Calculated properties

r2SCAN predicts that orthorhombic BaCo2Ga2 intermetallic (No. 70) has an electrons per atom (filled shells, Ba 5p) of 5.9, a band centre from the Fermi level (filled shells, Ba 5p) of -13.33 eV, an electrons per atom (filled shells, Co 3d) of 7.9, a band centre from the Fermi level (filled shells, Co 3d) of -1.68 eV, an electrons per atom (filled shells, Ga 4s) of 1.4 and a band centre from the Fermi level (filled shells, Ga 4s) of -6.32 eV.

r2SCAN predicts that PdAsO4·H2O (C2/c) has an electrons per atom (filled shells, As 4p) of 1.2, a band centre from the valence band top (filled shells, As 4p) of -5.42 eV, an electrons per atom (filled shells, O 2p) of 4.9 and a band centre from the valence band top (filled shells, O 2p) of -3.69 eV.

r2SCAN+rVV10 predicts that triclinic C10H17Cl5ORuS2 (No. 2) has an electrons per atom (filled shells, O 2p) of 4.4, a band centre from the valence band top (filled shells, O 2p) of -6.41 eV, an electrons per atom (filled shells, S 3p) of 3.7, a band centre from the valence band top (filled shells, S 3p) of -4.19 eV, an electrons per atom (filled shells, Cl 3p) of 5.3 and a band centre from the valence band top (filled shells, Cl 3p) of -2.94 eV.

r2SCAN gives KYP4O12 (C2/c) an electrons per atom (filled shells, K 3p) of 6.0, a band centre from the valence band top (filled shells, K 3p) of -11.09 eV, an electrons per atom (filled shells, Y 4d) of 1.1, a band centre from the valence band top (filled shells, Y 4d) of -3.64 eV, an electrons per atom (filled shells, P 3p) of 1.1 and a band centre from the valence band top (filled shells, P 3p) of -5.77 eV.

r2SCAN predicts that tetragonal calcium iron boride CaFe4B4 (No. 86) has an electrons per atom (filled shells, Fe 3d) of 6.8, a band centre from the Fermi level (filled shells, Fe 3d) of -2.56 eV, an electrons per atom (filled shells, B 2p) of 2.8 and a band centre from the Fermi level (filled shells, B 2p) of -3.91 eV.

r2SCAN+rVV10 predicts that hexagonal cesium osmium phosphide Cs6OsP4 (No. 186) has an electrons per atom (filled shells, Cs 5p) of 5.9, a band centre from the Fermi level (filled shells, Cs 5p) of -10.25 eV, an electrons per atom (filled shells, Os 5d) of 6.8, a band centre from the Fermi level (filled shells, Os 5d) of -3.93 eV, an electrons per atom (filled shells, P 3p) of 4.2 and a band centre from the Fermi level (filled shells, P 3p) of -2.31 eV.

r2SCAN predicts that NiRh4In5 (P4/mmm) has an electrons per atom (filled shells, Ni 3d) of 9.0, a band centre from the Fermi level (filled shells, Ni 3d) of -1.73 eV, an electrons per atom (filled shells, Rh 4d) of 8.5, a band centre from the Fermi level (filled shells, Rh 4d) of -2.53 eV, an electrons per atom (filled shells, In 5s) of 1.0 and a band centre from the Fermi level (filled shells, In 5s) of -6.97 eV.

r2SCAN+rVV10 gives La4Pt2I3 (P-3m1) an electrons per atom (filled shells, I 5p) of 5.2 and a band centre from the Fermi level (filled shells, I 5p) of -4.03 eV.

r2SCAN gives orthorhombic La6Ag5Ga intermetallic (No. 71) an electrons per atom (filled shells, Ga 4s) of 1.2, a band centre from the Fermi level (filled shells, Ga 4s) of -5.95 eV, an electrons per atom (filled shells, Ga 4p) of 2.2 and a band centre from the Fermi level (filled shells, Ga 4p) of -1.36 eV.

r2SCAN gives cubic La6Pt13Zn4 intermetallic (No. 229) an electrons per atom (filled shells, La 5d) of 2.2, a band centre from the Fermi level (filled shells, La 5d) of -3.23 eV, an electrons per atom (filled shells, La 4f) of 0.2, a band centre from the Fermi level (filled shells, La 4f) of -2.73 eV, an electrons per atom (filled shells, Pt 5d) of 9.0 and a band centre from the Fermi level (filled shells, Pt 5d) of -3.25 eV.

r2SCAN gives Mg3Ni7B2 (R-3m) an electrons per atom (filled shells, Ni 3d) of 8.9, a band centre from the Fermi level (filled shells, Ni 3d) of -1.99 eV, an electrons per atom (filled shells, B 2p) of 2.8 and a band centre from the Fermi level (filled shells, B 2p) of -4.60 eV.

r2SCAN gives NbRh4In3 (I4/mmm) an electrons per atom (filled shells, Nb 4d) of 3.9, a band centre from the Fermi level (filled shells, Nb 4d) of -3.50 eV, an electrons per atom (filled shells, Rh 4d) of 8.4, a band centre from the Fermi level (filled shells, Rh 4d) of -2.89 eV, an electrons per atom (filled shells, In 5s) of 1.0 and a band centre from the Fermi level (filled shells, In 5s) of -7.12 eV.

r2SCAN predicts that hexagonal zirconium lead silicide Zr5Pb3Si (No. 193) has an electrons per atom (filled shells, Zr 4d) of 3.1, a band centre from the Fermi level (filled shells, Zr 4d) of -1.76 eV, an electrons per atom (filled shells, Pb 6s) of 1.4, a band centre from the Fermi level (filled shells, Pb 6s) of -9.14 eV, an electrons per atom (filled shells, Pb 6p) of 2.9 and a band centre from the Fermi level (filled shells, Pb 6p) of -2.58 eV.

r2SCAN predicts that L10 Ni2FeGa (No. 139) has an electrons per atom (filled shells, Ni 3d) of 8.9, a band centre from the Fermi level (filled shells, Ni 3d) of -2.55 eV, an electrons per atom (filled shells, Fe 3d) of 6.6, a band centre from the Fermi level (filled shells, Fe 3d) of -3.72 eV, an electrons per atom (filled shells, Ga 4s) of 1.3 and a band centre from the Fermi level (filled shells, Ga 4s) of -7.98 eV.

r2SCAN+U+rVV10 predicts that TlBaCu2Cl6 (C2/c) has an electrons per atom (filled shells, Tl 6s) of 2.0, a band centre from the Fermi level (filled shells, Tl 6s) of -3.66 eV, an electrons per atom (filled shells, Tl 6p) of 0.8, an electrons per atom (filled shells, Ba 5p) of 6.0, a band centre from the Fermi level (filled shells, Ba 5p) of -12.21 eV and an electrons per atom (filled shells, Cu 3d) of 9.6.

r2SCAN gives cubic Y2CuGa intermetallic (No. 225) an electrons per atom (filled shells, Y 4d) of 2.1, a band centre from the Fermi level (filled shells, Y 4d) of -2.13 eV, an electrons per atom (filled shells, Cu 3d) of 9.7, a band centre from the Fermi level (filled shells, Cu 3d) of -3.05 eV, an electrons per atom (filled shells, Ga 4s) of 1.2 and a band centre from the Fermi level (filled shells, Ga 4s) of -6.43 eV.